Computed values

formula; case; functional; remark; result
the reaction Cu(P(CH3)3)(acac)* + H* → Cu(P(CH3)3)* + Hacac* on Cu(111); Hacac: acetylacetone (enol), acac: acetylacetonate; RPBE//rev-vdW-DF2; this method puts whole depositions too far uphill; energy of reaction with all species adsorbed separately -0.36 eV
CH2NH* → CHNH* + H* step on the Si-terminated IrSi(011) slab (axes b < a < c); -; rev-vdW-DF2; not checked against measurements; energy of reaction with all species adsorbed separately -0.22 eV
Gd,Ta-codoped polar orthorhombic Hf0.5Zr0.5O2 (Pca2₁) with 6.25% Gd and 6.25% Ta on the cation sites; stress-free, one quasi-random Hf14Zr14Gd2Ta2O64 cell, uniform polarization reversal through the tetragonal structure; DFT-PBEsol; not checked against measurements; "energy difference between the reversed and initial states at fixed dopant positions -4.4 meV per formula unit; spontaneous polarisation along c, taken as half the switched charge 53.6 μC/cm2"
hydroxylated monoclinic HfO2(-111), with 2.3 terminal OH and 2.3 bridging OH per nm²; band of the O-H stretch of hydrogen-bonded OH bonded to two Hf (2 modes per cell) at the reacting site before the step O-H* + HfCl4 → O-HfCl3* + HCl, 1.3 nm² cell; rev-vdW-DF2; such values missed their lab check in r2SCAN+rVV10; intensity-weighted mean harmonic frequency 2947 cm⁻¹